First-principles data

We ran DFT (PBEsol) on Pb2Si2Ge3C (Fmm2) and found that its atomic volume is 22.4 A^3/atom.
When the (10-10) surface of 6H-ZnS (P63mc) (4.4 Å film) is calculated with DFT (PBEsol), the surface energy is 0.89 J/m².
When a (100) slab of LaCuAl3 (I4mm) (8.5 Å thin film) is calculated with r2SCAN meta-GGA, the work function φ is 3.97 eV.
We ran DFT (PBE) on the Zn_Al defect (site 1 of 2) in NbNiAl2 (I-4m2) (1/18 substitution) and found that its cell length a is 3.818 Å, its c-axis length is 8.125 Å, its avg. dopant–NN distance (12 neighbors) is 2.745 Å and its per-atom volume change ΔV/V_0 is -0.163 %.
We ran DFT (PBEsol) on a (001) slab of OsSbS (P21/c) (8.7 Å thin film) and found that its work function φ is 4.62 eV.
We ran DFT (PBEsol) on a (110) slab of Ca3BN3 (P4/mmm) (12.5 Å thin film) and found that its surface energy is 0.66 J/m².
When a sheet of WO2Br2 (Pmma) (1 layer) is calculated with DFT (PBE), the valence band maximum below the vacuum level is 6.78 eV.
We ran DFT (PBE) on the neutral In_i defect in In2AlAs3 (I-4m2) (pure-element reservoirs, 30-atom supercell) and found that its formation energy is 2.72 eV.
We ran HSE06@PBE on a nanosheet of WMoS3Te (remark: doubtful) and found that its electron affinity is 3.95 eV.
We ran DFT (PBE) on the As_S defect in Pt2SSeTe2 (Pm) (doped with 12.5% arsenic) and found that its density of states within about 0.4 eV of the Fermi energy is 0.290 states/eV per atom.
When a (010) slab of Zn3SSeTe (Cm) (6.1 Å thin film) is calculated with DFT (PBE), the electron affinity is 3.63 eV.
When the neutral As_P defect (site 3 of 3) in a sheet of AsP (36-atom supercell, P-rich conditions) is calculated with DFT-LDA, the formation energy is -0.28 eV.
When a (100) slab of ScAlN2 (C2/m) (6.6 Å thin film) is calculated with MACE-MPA-0 (machine-learned potential), the surface energy is 1.05 J/m².
We ran DFT (PBE) on the (110) surface of chalcopyrite MgSiN2 (I-42d) (8.2 Å film) and found that its surface energy is 2.02 J/m².
We ran DFT (PBEsol) on L11 PtAg and found that its cell length a is 2.776 Å and its c-axis length is 14.02 Å.
When a (100) slab of TiSi (approximately 10 Å thick, with V on the outermost Si sites) is calculated with PW91, the work function φ is 3.90 eV.